Simulation summary

compound; symmetry; case; functional; remark; volume [A^3/atom]
LaIrAs2; R-3m; -; PET-MAD-S 1.6 (machine-learned potential); -; 20.5
PSeCl; P3m1, No. 156; -; r2SCAN+D3(BJ); -; 22.0
Li3GaP2O8; C2/m; -; PBEsol; -; 9.5
AuAlS2; C2/c, No. 15; -0.75% biaxial strain in the (001) plane; r2SCAN; -; 18.8
Y2NiAg; Amm2; -; PET-OMat-S (machine-learned potential); -; 22.6
HfNi6Ge; P-6m2, No. 187; -; AM05; -; 11.7
TeS; P1; -; r2SCAN; doubtful: it relaxed to a cell whose proportions differ from the given one's by over 8%; 30.9
RuCu2Al3; P4/mmm, No. 123; -; HSE06; -; 13.2